First-principles data

| compound | space group | method | result |
|---|---|---|---|
| InZrS₂ | R3̄m | r2SCAN+rVV10 | nearest neighbours (Zr–S) 2.56 Å; nearest neighbours (In–S) 2.89 Å |
| CsFeTi₂O₆ | C2/c | HSE06 | sizes of the largest moments within atomic spheres (Fe) 3.79 μB; sizes of the largest moments within atomic spheres (O) 0.13 μB |
| La₃ZnGe₃ | Imm2 | r²SCAN | energy of formation -0.85 eV per atom |
| Ti₄Nb₅In₂ | C2/m | r²SCAN | elastic constant (C46) -1.1 GPa |